Calculated properties

At the HSE06 hybrid DFT level, extra O atom at an interstitial site near the amorphous ZrO$_{2}$/amorphous Al$_{2}$O$_{3}$ interface (within amorphous Al$_{2}$O$_{3}$, 5.1 Å off interface 2, attached to 2 O in charge state q = +2, to 3 Al in charge state q = -2) (remark: one site in one model; a metastable level; the defect moves or rebonds away from this site; not converged with the cell's size; this method missed its lab check; includes rebonding) shows a vertical level above valence band of amorphous ZrO2 (charge -1 to -2) of 4.10 eV, a relaxation energy after the vertical transition (charge -1 to -2) of 2.46 eV and a mass-weighted displacement ΔQ between the charge states (-1/-2) of 10.4 amu^½ Å.